DFT results

PBE0-D3(BJ)/SMD//B3LYP-D4 gives the aqueous cleavage of the Si-B bond of SiH2(OH)-BH3⁻ (a cluster model of boron-doped silicon) by F⁻ with NH4⁺ (3 additional explicit water molecules, 1 M preassociated etchant, direct pathway without adduct formation) (remark: this method missed its lab check) a Gibbs energy of the reactant complex relative to the separated reactants (25 °C) of 19.4 kJ/mol, a Gibbs energy of the first transition state relative to the separated reactants (2 H transfers, 25 °C) of 116.5 kJ/mol, a Gibbs energy of the first intermediate relative to the separated reactants (with the bond whole, 25 °C) of 61.7 kJ/mol, a Gibbs energy of the second transition state relative to the separated reactants (2 H transfers, 25 °C) of 65.9 kJ/mol, a Gibbs energy of the second intermediate relative to the separated reactants (with the bond whole, 25 °C) of 54.4 kJ/mol and a Gibbs energy of the third transition state relative to the separated reactants (Si-F forms and Si-B breaks, 25 °C) of 68.1 kJ/mol.
LC-ωPBE-D3(BJ)/SMD//B3LYP-D4 predicts that the cleavage of the Ti–O bond of the titanium silicate cluster model Ti(OSiH3)2(OH)-OSiH3 by OH⁻ in water (hydrolytic pathway, 1 M etchant, 3 added explicit waters) (remark: this method missed its lab check; includes the metal's uptake of water; the metal may hold too few waters; forms with a further bridge, which can be much lower, were left out) has a Gibbs energy of the reactant complex relative to the separated reactants (25 °C) of -25.5 kJ/mol, a Gibbs energy of the transition state relative to the separated reactants (Ti-O breaks, 25 °C) of 4.3 kJ/mol and a Gibbs energy of the product complex relative to the separated reactants (25 °C) of -11.1 kJ/mol.
PBE0-D3(BJ)/SMD//B3LYP-D4 predicts that the breaking of the Al-N bond in a cluster model of AlN, Al(OH)F(H2O)-NHAl(OH)2(H2O), on reaction with HF2⁻ in the aqueous phase (3 added explicit waters, c(etchant) = 1 mol/L, via initial addition of the new group to the metal) (remark: this method missed its lab check; includes the metal's uptake of water; the metal may hold too few waters; forms with a further bridge, which can be much lower, were left out) has a Gibbs energy of the reactant complex relative to the separated reactants (25 °C) of -14.3 kJ/mol, a Gibbs energy of the first transition state relative to the separated reactants (Al-F forms and H transfer, 25 °C) of 11.3 kJ/mol, a Gibbs energy of the first intermediate relative to the separated reactants (with the bond whole and a new group other than water on the metal, 25 °C) of -37.3 kJ/mol, a Gibbs energy of the second transition state relative to the separated reactants (Al-F forms, 25 °C) of -6.5 kJ/mol, a Gibbs energy of the second intermediate relative to the separated reactants (with the bond whole and a new group other than water on the metal, 25 °C) of -55.5 kJ/mol and a Gibbs energy of the product complex relative to the separated reactants (25 °C) of -80.6 kJ/mol.
PBE0-D3(BJ)/SMD//B3LYP-D4 gives aqueous-phase Zr–O bond scission via O-attack of NH2OH on the ZrO2 model cluster Zr(OH)3-OZr(OH)3 (3 added explicit waters, c(etchant) = 1 mol/L, via initial addition of the new group to the metal) (remark: this method missed its lab check; includes the metal's uptake of water; the metal may hold too few waters; forms with a further bridge, which can be much lower, were left out) a Gibbs energy of the reactant complex relative to the separated reactants (25 °C) of -38.5 kJ/mol, a Gibbs energy of the intermediate relative to the separated reactants (with the bond whole and a new group other than water on the metal, 25 °C) of -69.8 kJ/mol, a Gibbs energy of the second transition state relative to the separated reactants (Zr-O breaks, 25 °C) of -25.7 kJ/mol and a Gibbs energy of the product complex relative to the separated reactants (25 °C) of -53.1 kJ/mol.
ωB97M-V/C-PCM//B3LYP-D4 gives the aqueous oxidation of the Si-H bond of Si-H at a corner of a ten-atom cage cut from silicon and capped with H, as on a (111) face (a cluster model of silicon) by H2O2 with HF (3 further explicit waters, etchant at 1 mol/L, its parts already together, one-step oxidation) (remark: this method missed its lab check) a Gibbs energy of the reactant complex relative to the separated reactants (25 °C) of 29.8 kJ/mol, a Gibbs energy of the transition state relative to the separated reactants (Si-O forms, H-O forms, Si-H breaks, O-O breaks and 4 H transfers, 25 °C) of 150.2 kJ/mol and a Gibbs energy of the product complex relative to the separated reactants (25 °C) of -381.3 kJ/mol.
r²SCAN-D4/SMD//B3LYP-D4 gives the oxidative attack of aqueous ClO⁻ on the Ge–Si bond of the Ge(OH)3–SiH3 cluster model of SiGe (1 M etchant, +3 explicit H2O, multi-step oxidation) (remark: this method missed its lab check) a Gibbs energy of the reactant complex relative to the separated reactants (25 °C) of 17.2 kJ/mol, a Gibbs energy of the first transition state relative to the separated reactants (Si-O forms, 25 °C) of 23.9 kJ/mol, a Gibbs energy of the intermediate relative to the separated reactants (with the bond whole, 25 °C) of 9.8 kJ/mol, a Gibbs energy of the second transition state relative to the separated reactants (Ge-O forms, Ge-Si breaks and O-Cl breaks, 25 °C) of 28.3 kJ/mol and a Gibbs energy of the product complex relative to the separated reactants (25 °C) of -413.9 kJ/mol.
PBE0-D3(BJ)/SMD//B3LYP-D4 predicts that acidic hydrolytic cleavage of the Ti-O bond joining Ti(OSiH3)2(OH) and OSiH3 by H3O⁺ in aqueous solution, as a cluster model of titanium silicate (hydrolytic pathway, 1 M etchant, 3 added explicit waters) (remark: this method missed its lab check; includes the metal's uptake of water; the metal may hold too few waters; forms with a further bridge, which can be much lower, were left out) has a Gibbs energy of the reactant complex relative to the separated reactants (25 °C) of 6.6 kJ/mol, a Gibbs energy of the transition state relative to the separated reactants (Ti-O breaks, 25 °C) of 58.1 kJ/mol and a Gibbs energy of the product complex relative to the separated reactants (25 °C) of 38.5 kJ/mol.
r²SCAN-D4/SMD//B3LYP-D4 predicts that the aqueous cleavage of the Sn-O bond of Sn(CH3)(OH)2-OSn(OH)2CH3 (a cluster model of a tin-oxo resist) by water (helped by NH3) (hydrolytic pathway, 1 M etchant, 3 added explicit waters) (remark: this method missed its lab check; includes the metal's uptake of water; the metal may hold too few waters; forms with a further bridge, which can be much lower, were left out) has a Gibbs energy of the reactant complex relative to the separated reactants (25 °C) of -45.8 kJ/mol, a Gibbs energy of the transition state relative to the separated reactants (Sn-O breaks, 25 °C) of -14.8 kJ/mol and a Gibbs energy of the product complex relative to the separated reactants (25 °C) of -28.8 kJ/mol.